| Crystal | Case | Theory | Remark | Number of broken back bonds per cell |
|---|---|---|---|---|
| GaN(10-10), with one OH on each top Ga and one H on each top N, after replacing 6.1 OH per nm² by F | 0.99 nm² cell | r2SCAN+rVV10 | - | 0 |
| fluorinated rutile GeO2(110) surface (5.6 terminal and 5.6 bridging F per nm²) after adsorption of 1.9 HF per nm² | 1.07 nm² cell | r2SCAN+rVV10 | sensitive to the slab's thickness | 0 |
| tungsten (100) surface, bare before adsorption, with 15.0 × 10¹⁴ F atoms/cm² adsorbed | 0.80 nm² cell | r2SCAN+rVV10 | r2SCAN+rVV10's magnetism here may be an artefact | 0 |